Simulation summary

Compound  Symmetry  System  Theory  Result
La3Pt2O7  I4/mmm, tetragonal  fixed La3Ni2O7 cell  r2SCAN-L  N(E) within ~0.4 eV of E_F 0.138 states/eV per atom
PdHgIn4  R-3m, rhombohedral  -  DFT (r2SCAN)  atomic volume 24 A^3/atom